Simulation summary

At the r2SCAN level, TaNb2B2 in P4/mbm, tetragonal shows an unscreened Drude plasma energy of 4.66 eV, a smallest eigenvalue of the unscreened plasma frequency tensor of 4.17 eV, a lowest plasmon energy of 22.36 eV, a solar absorptance of an opaque sample of 43 %, a daylight transmission at 10 nm thickness of 19 % and a width of the hyperbolic region of 0.00 eV. At the r2SCAN level, Y4PtIn in F-43m, cubic shows an unscreened Drude plasma energy of 1.46 eV, a lowest plasmon energy of 12.49 eV, a solar absorptance of an opaque sample of 45 %, a daylight transmission at 10 nm thickness of 22 % and a mean interband ε″ (800–2500 nm) of 33. At the r2SCAN level, SrMg9Pd2 in I41/amd, tetragonal shows an unscreened Drude plasma energy of 3.96 eV, a smallest eigenvalue of the unscreened plasma frequency tensor of 3.61 eV, a lowest plasmon energy of 10.45 eV, a −ε1/ε2 at 633 nm of 1.5, a solar absorptance of an opaque sample of 22 % and a daylight transmission at 10 nm thickness of 35 %. At the r2SCAN level, TaRhB in Cmcm shows an unscreened Drude plasma energy of 4.76 eV, a smallest eigenvalue of the unscreened plasma frequency tensor of 2.61 eV, a lowest plasmon energy of 21.48 eV, a solar absorptance of an opaque sample of 40 %, a daylight transmission at 10 nm thickness of 19 % and a width of the hyperbolic region of 0.00 eV.